HSE06 (partly with r2SCAN force constants) + T-matrix and Boltzmann transport predicts that Sb_Si in diamond cubic silicon (space group Fd-3m) (defects of charge +1, ignoring scattering from mobile carriers) (remark: the same calculation in r2SCAN missed its lab check on dopants that give free carriers) has a threshold defect concentration (lowering the lattice thermal conductivity at 300 K by 10%) of 3.2e+18 cm⁻³ and a threshold defect concentration (lowering the lattice thermal conductivity at 300 K by 50%) of 7.6e+19 cm⁻³.
DFT (r2SCAN) predicts that O_i migration in NbAl3 (niobium trialuminide) (space group I4/mmm) (remark: not checked against measurements) has a migration barrier for diffusion in three dimensions (without zero-point energy) of 1.37 eV and a migration barrier for diffusion in three dimensions (with zero-point energy) of 1.38 eV.
DFT (r2SCAN) predicts that a free-standing 2.24 nm thick (110) film of W (space group Im-3m) (10 atomic layers, 300 K, current along [1-1-1]) (remark: not checked against measurements) has a ballistic conductance per width (Fermi level shifted by -0.2 eV) of 26.1 G₀/nm, a ballistic conductance per width (Fermi level shifted by -0.1 eV) of 26.5 G₀/nm, a ballistic conductance per width (Fermi level shifted by +0.1 eV) of 29.1 G₀/nm and a ballistic conductance per width (Fermi level shifted by +0.2 eV) of 31.6 G₀/nm.
DD-r2SCAN gives O_i in wurtzite gallium nitride (total magnetization (μB): 1 for q = +1, 0 for q = 0) (remark: the same atoms are lower as another defect; other motions may carry the capture; such barriers missed their lab check, and real ones can be far lower) a Marcus capture barrier (electron capture at charge +1) of 0.28 eV.
r2SCAN+rVV10//rev-vdW-DF2 gives the reaction star-C4* → CCC* + C* on Si-terminated tetragonal MoSi2(112) (star-C4: three bare carbon atoms around a fourth) (remark: the same calculation in rev-vdW-DF2 missed its lab check; the surface itself rearranges) an activation barrier from the adsorbed reactant of 0.82 eV.
DFT (r2SCAN) predicts that Al on Ta's site in amorphous Ta2N (mean over sites) (remark: a learned potential made the glass) has a Bader charge of Al of 1.67 e, a Bader volume of Al of 7.5 Å³, a magnetic moment of Al of 0.0 μB and a distance from Al to its nearest atom of 1.94 Å.
rev-vdW-DF2 predicts that adsorption of H2O on Ta-terminated θ-TaN(0001) (bare) (coverage 1.12 per nm², reacted: split into O (on Ta) and 2 × H (on Ta), 2 O-H bonds opened) (remark: the same calculation in r2SCAN+rVV10 missed its lab check; the surface is metastable, as it has a lower form; other products may be lower) has a reactive adsorption energy from the gas (negative if exothermic) of -5.37 eV.
r2SCAN+rVV10 gives an m-Hf0.5Zr0.5O2 (010) slab in vacuum (P21/c, 6 cation layers) (alternating planes of hafnium and zirconium, uptake of 2 NH3 per 27 Å² cell on each face) (remark: not checked against measurements) a surface stress along the cell's 5.11 Å edge (positive if tensile) of -1.21 N/m, a surface stress perpendicular to the cell's 5.11 Å edge (positive if tensile) of 0.06 N/m and a magnitude of the shear surface stress along the cell's 5.11 Å edge of 0.12 N/m.
LAK on r2SCAN geometries predicts that an O atom (bonded to 4 Zn; 2.76 Å from the defect) at interstitial H (charge -1; as a hydroxyl; nearest metals Zn at 2.5 Å, Zn at 2.5 Å, Zn at 2.6 Å, Zn at 2.6 Å and Zn at 3.1 Å) in amorphous gallium-zinc oxide (1:5 Ga:Zn) (remark: such values missed their lab check; a learned potential made the glass; metals trap two of the electrons, and in HSE06 such forms are almost never as stable as charge +1; includes a lasting rearrangement of the glass) has a quadrupole coupling C_Q of ¹⁷O of 3.28 MHz.
scalar-relativistic PBE0 gives the Mg–Kr pair (neutral atoms, isolated) (lowest electronic state found, unrestricted calculation) (remark: unlike r2SCAN's) a net number of unpaired spins (0.3 Å apart) of 2, a net number of unpaired spins (0.35 Å apart) of 2, a net number of unpaired spins (0.4 Å apart) of 2, a net number of unpaired spins (0.45 Å apart) of 2, a net number of unpaired spins (0.5 Å apart) of 2 and a net number of unpaired spins (0.6 Å apart) of 2.
vdW-DF2 predicts that PMe3 adsorbed on bare Cu(111) (coverage 1.14 per nm², intact) has a shortest bond from adsorbate P to surface Cu of 2.35 Å.
HSE06 on r2SCAN geometries gives a Zn atom (bonded to 4 O at 1.91 to 2.10 Å) in amorphous multicomponent oxide with In, Ga and Zn cations in a mole ratio of 5:1:3 (non-defective cell, melt-quench realization 2) (remark: such values missed their lab check; a learned potential made the glass; the sign means little, as η is near 1) a quadrupole coupling C_Q of ⁶⁷Zn of -20.5 MHz.
PBE0-D3(BJ)/SMD//B3LYP-D4 gives aqueous-phase Si–O bond scission in the SiO2 model cluster Si(OSiH3)(OH)2-OSiH3 by H2O with the assistance of F⁻ (microsolvated by 3 extra waters, 1 mol/L etchant, associative route) (remark: this method missed its lab check) a Gibbs energy of the reactant complex relative to the separated reactants (25 °C) of 4.9 kJ/mol, a Gibbs energy of the first transition state relative to the separated reactants (Si-O forms, 25 °C) of 62.9 kJ/mol, a Gibbs energy of the first intermediate relative to the separated reactants (adduct, 25 °C) of 58.1 kJ/mol, a Gibbs energy of the second transition state relative to the separated reactants (H transfer, 25 °C) of 63.4 kJ/mol, a Gibbs energy of the second intermediate relative to the separated reactants (adduct, 25 °C) of 54.6 kJ/mol and a Gibbs energy of the third transition state relative to the separated reactants (H transfer, 25 °C) of 70.5 kJ/mol.
r2SCAN+rVV10 predicts that P21/c ZrO2 with 6.25% of the cations replaced by Co, charge-balanced by O vacancies at 3.12% site concentration (zero external stress, random alloy modelled by one Zr30Co2O62 SQS) has a mean Bader charge of Co of 1.36 e, a mean Bader charge of Zr of 2.68 e and a mean Bader charge of O of -1.34 e.
rev-vdW-DF2 gives the reaction cyclo[C(C)CCHC(CC)CHCH]* → CCHC(CC)CHCHCC* on Ru(0001) a C-C distance in the transition state (breaking bond) of 2.00 Å, a magnitude of the transition state's imaginary frequency (rigid slab) of 412 cm-1, a net Bader charge on the adsorbate in the transition state of -1.59 e and a zero-point correction to the forward barrier of -0.05 eV.
r2SCAN+rVV10 predicts that the reaction Si-O + HF → Si-F + H-O of one molecule with one Si-O bond in borophosphosilicate glass with three B and two P to 14 Si (modelled as Si28B6P4O75) (at one 1.61 Å bond picked as typical, with the attacked Si bonded to 4 O, and the leaving O to 2 Si at an angle of 150° to the bond, in the product) (remark: the glass is a bond-switching model) has a Bader charge of the attacked Si of 3.28 e, a Bader charge of the leaving O of -1.45 e, a Bader charge of the molecule's F of -0.85 e and a Bader charge of the transferred H of 0.66 e.
r2SCAN-D4//ωB97X-D3(BJ) gives the gas-phase dissociation NiCl2(cod) → NiCl(cod) + Cl (cod: 1,5-cyclooctadiene) (remark: not checked against measurements; the double hybrid and the other functionals disagree) a bond dissociation energy at 0 K of 2.66 eV.
r2SCAN ΔSCF predicts that C_N–Si_Al in wurtzite aluminum nitride (charge 0, atom: Si with 1 C at 1.78 Å and 3 N at 1.81 Å, part of the defect) (remark: such values missed their lab check; the frozen core may make Si's shifts 10 to 20% too large) has a core-level Si 2p binding-energy shift (relative to Si on Al's site at charge +1) of -1.38 eV, an initial-state part of the Si 2p shift (relative to Si on Al's site at charge +1) of -1.26 eV and a final-state (screening) part of the Si 2p shift (relative to Si on Al's site at charge +1) of -0.12 eV.
r2SCAN+rVV10 gives orthorhombic Pca2_1 Hf0.5Zr0.5O2 with La and Ga on 3.12% and 3.12% of the cation sites and compensating V_O on 1.56% of the O sites (zero external stress, random alloy modelled by one Hf15Zr15LaGaO63 SQS) (remark: not checked against measurements) a Hill bulk modulus of 197 GPa and a Hill shear modulus of 105 GPa.
optB86b-vdW gives an antiparallel SnSe2 bilayer undergoing an interlayer translation from the AbC AcB to the AbC BaC registry (biaxial strain of -4%, stacking sequence read from the bottom up, capital letters denote anions) (remark: the same calculation in r2SCAN+rVV10 missed its lab check; sensitive to the choice of valence shells) a width of a shear domain wall (Frenkel-Kontorova model) of 3.68 nm.
a collision-limit estimate on r2SCAN-D4//PBE0-D3(BJ) predicts that the gas-phase reaction SnF4(C2H4) → SnF4 + C2H4 (remark: not checked against measurements; a ligand is only loosely held) has a log10 of an upper bound on the high-pressure rate constant in s⁻¹ (200 °C) of 12.1 and a log10 of an upper bound on the high-pressure rate constant in s⁻¹ (300 °C) of 12.8.
ωB97X-D3(BJ) predicts that gaseous ZnMe2(SMe2)⁻ (doublet, in loosely held pieces, anion of: (dimethyl sulfide)dimethylzinc) (remark: the ion is at best metastable) has a Hirshfeld charge on the Zn atom of 0.32 e and a Hirshfeld spin population on the Zn atom of 0.03.
r2SCAN with spin–orbit coupling + Boltzmann transport with a constant mean free path predicts that TlMo6S8 (space group R-3) (r2SCAN structure) (remark: the same calculation in r2SCAN missed its lab check) has an ordinary weak-field Hall coefficient at 295 K (negative if electron-like) (field along a) of -8.49 ×10⁻¹⁰ m³/C, an ordinary weak-field Hall coefficient at 295 K (negative if electron-like) (field along c) of -6.41 ×10⁻¹⁰ m³/C and an ordinary weak-field Hall coefficient at 295 K (negative if electron-like) (averaged over directions) of -7.80 ×10⁻¹⁰ m³/C.
HSE06 on r2SCAN geometries predicts that an O atom (bonded to 2 In, 1 Ga and 1 Zn; 2.69 Å from the defect) at interstitial H (charge +1; as a hydroxyl; nearest metals In at 2.5 Å, In at 2.6 Å, Zn at 2.7 Å, In at 2.8 Å and Zn at 2.8 Å) in amorphous In-Ga-Zn oxide (In:Ga:Zn = 1:1:2) (remark: such values missed their lab check; a learned potential made the glass) has a quadrupole coupling C_Q of ¹⁷O of 2.87 MHz.